DFT results

orthorhombic LaPt₅Ge₃ (Cmcm) by DFT-PBEsol → density 13.58 g/cm³, states at Fermi level 0.37 per eV per atom
tetragonal BaTl₈ (I4/mmm) by r2SCAN+rVV10 → density 10.44 g/cm³, energy above competing phases 71 meV/atom, cohesive energy 2.45 eV/atom, states at Fermi level 0.54 per eV per atom
orthorhombic Sc₆AuZn₅ (Cmmm) by DFT-r2SCAN → density 5.90 g/cm³, energy above competing phases 0 meV/atom, cohesive energy 3.40 eV/atom, states at Fermi level 0.67 per eV per atom
half-Heusler YPtBi by r2SCAN+rVV10 → density 11.01 g/cm³, energy above competing phases -160 meV/atom, cohesive energy 5.49 eV/atom, states at Fermi level 0.01 per eV per atom
tetragonal KMgBi (P4/nmm) by DFT-r2SCAN → density 4.48 g/cm³, energy above competing phases -148 meV/atom, cohesive energy 2.24 eV/atom
Zr6Mn7 (C2/m) by DFT-r2SCAN → density 6.62 g/cm³, energy above competing phases 36 meV/atom, cohesive energy 4.47 eV/atom, states at Fermi level 0.95 per eV per atom
AlGeTe (R-3m) by optB88-vdW → density 4.35 g/cm³, energy above competing phases -31 meV/atom
orthorhombic Y₅Ir₂Te₂ (Cmce) by DFT-r2SCAN → density 7.63 g/cm³, energy above competing phases 16 meV/atom, cohesive energy 5.57 eV/atom, states at Fermi level 0.47 per eV per atom
tetragonal ThSnTe (P4/nmm) by r2SCAN+rVV10 → density 8.96 g/cm³, cohesive energy 5.26 eV/atom, states at Fermi level 0.206 per eV per atom
orthorhombic LaY₂Co (Pnma) by DFT-r2SCAN → density 5.73 g/cm³, cohesive energy 4.27 eV/atom
monoclinic CdAsO₂Cl (P2₁/m) by r2SCAN+rVV10 → density 5.09 g/cm³, energy above competing phases 3 meV/atom, cohesive energy 3.62 eV/atom
B2 SrO by r2SCAN+rVV10 → density 5.84 g/cm³, energy above competing phases 358 meV/atom, cohesive energy 5.08 eV/atom [experimental value: SrO (Fm-3m): cohesive energy 1002 kJ/mol, or 5.193 eV per atom (heats of formation); SrO (rock salt, Fm-3m): density 4.99 g/cm³ (300 K, X-ray density)]
cubic MoSBr (F4̄3m) by r2SCAN+rVV10 → density 5.60 g/cm³, energy above competing phases -44 meV/atom, cohesive energy 4.45 eV/atom
triclinic Be₁₅NiO₁₆ (P1) by DFT-r2SCAN → density 3.28 g/cm³, energy above competing phases 53 meV/atom, cohesive energy 6.16 eV/atom
cubic Be₃As₂ (Ia3̄), no spin by r2SCAN+rVV10 → density 3.96 g/cm³, cohesive energy 3.70 eV/atom
rhombohedral Bi₂InTe₄ (R3̄m) by vdW-DF-cx → density 7.62 g/cm³, energy above competing phases 16 meV/atom, states at Fermi level 0.53 per eV per atom
monoclinic YMnW₂O₈ (P2) by r2SCAN+U → density 7.41 g/cm³, energy above competing phases 13 meV/atom
tetragonal Rb₂MgV₂O₇ (P4̄2₁m) by r2SCAN+U → density 3.17 g/cm³, energy above competing phases -13 meV/atom
cubic Pd₈N (Fm3̄m) by DFT-r2SCAN → density 11.23 g/cm³, cohesive energy 4.04 eV/atom, states at Fermi level 0.968 per eV per atom
rhombohedral Ra₃Y(BO₃)₃ (R3̄) by DFT-r2SCAN → density 6.41 g/cm³, energy above competing phases 7 meV/atom, cohesive energy 6.38 eV/atom
parakeldyshite (Na₂ZrSi₂O₇) (P1̄) by DFT-r2SCAN → density 3.41 g/cm³, energy above competing phases -8 meV/atom, cohesive energy 6.08 eV/atom [experimental value: density 3.4 g/cm³ (parakeldyshite, synthetic, calculated from X-ray cell)]
triclinic AlC₃NS₂Cl₅ (P1̄) by r2SCAN+rVV10 → density 2.04 g/cm³, energy above competing phases 92 meV/atom, cohesive energy 4.32 eV/atom
tetragonal Zr₂Nb₂Rh (I4/mmm) by DFT-r2SCAN → density 8.38 g/cm³, energy above competing phases -9 meV/atom, cohesive energy 6.28 eV/atom, states at Fermi level 0.97 per eV per atom
NbTeSe (R3m) by DFT-r2SCAN → density 6.37 g/cm³, energy above competing phases 10 meV/atom, cohesive energy 4.51 eV/atom, states at Fermi level 0.38 per eV per atom